Simulation summary

tetragonal Al4CuRh (I422), (100) face, d_slab = 9.1 Å; PBE; γ_surf 1.4 J/m²
trigonal Cd2YSi2 (P-3m1); PET-OMat-S (machine-learned potential); volume 22 Å³/atom
rhombohedral CdPbSeTe (R3m), (11-20) face, d_slab = 4.3 Å; r²SCAN; computed minimum direct band gap 2.445 eV
monoclinic PtIrSi2 (P2_1/m); SevenNet-l3i5 (machine-learned potential); volume 15 Å³/atom
trigonal ordered Sr0.5Ca0.5CuSb (P-3m1); PBE; lattice parameter a 4.504 Å; c 8.515 Å; calculated density 5.530 g/cm³; mean nearest-neighbor separation 2.847 Å; shortest interatomic distance d_min 2.602 Å
WS2, neutral V_S center in a sheet, 36-atom simulation cell; LDA; electron affinity (EA) 4.7 eV
orthorhombic SnCu2Ag (Pmmn), (100) face, d_slab = 6.6 Å; PBEsol; γ_surf 1.0 J/m²
trigonal Al2InP3 (P3m1), (11-20) face, d_slab = 5.9 Å; PBE; electron affinity (EA) 4.9 eV
tetragonal ordered LaGa0.5Al0.5O3 (I4/m); PBEsol (remark: without LO-TO splitting); highest-frequency Γ mode without LO–TO splitting 740 cm⁻¹
Ge2SSe (Cm), (010) surface, 3.8 Å film; LDA; electron affinity (EA) 4.4 eV
orthorhombic ordered Zr0.5Ti0.5WN (Amm2), (010) face, d_slab = 10.6 Å; r²SCAN (remark: doubtful: the cells may differ in a second way, such as a distortion that only some of them made, so their differences needn't come from the stated change); density of states within about 0.2 eV of the Fermi energy 0.584 states/eV per atom
ZrSn2Se6 (C2/m), sheet, 2 layers; HSE03; electron affinity (EA) 5.6 eV
ordered AlTe0.5Se0.25S0.25, I_S center in a sheet, site fraction 1/4; LDA (remark: doubtful: it includes the strain energy of another functional's geometry); ΔE_sub 1.4 eV
CsCl-type CsBr, (110) face, d_slab = 18.0 Å; HSE06@PBE; computed energy gap 5.1 eV; vs measured: bulk CsBr (Pm-3m): band gap = 7.3 eV
RbCd4As3 (R-3m), (11-20) surface, 11.2 Å film; PBEsol; γ_surf 0.4 J/m²
tetragonal PbSnO2 (P4/nmm), isolated sheet, 3 monolayers; rev-vdW-DF2 (remark: doubtful); VBM depth below vacuum 3.7 eV